bare W(110) slab, reaction HfCp(NMe2)3 → C11H22HfN3* + H* (by C-H scission; HfCp(NMe2)3 = (cyclopentadienyl)tris(dimethylamido)hafnium) at a full inhibitor layer of butanethiol (bound by BuSH → C4H9* + S* + ½ H2; 2.7 per nm²), 1.48 nm² cell; rev-vdW-DF2//r2SCAN+rVV10 (remark: not checked against measurements; an unconfirmed saddle; the inhibitors move aside, over an unknown barrier); transition-state energy (relative to the separated reactants): 0.77 eV; activation barrier (from the adsorbed state): 1.58 eV; shift of the transition-state energy by the inhibitor (inhibited less uninhibited surface, each at its best site): 3.44 eV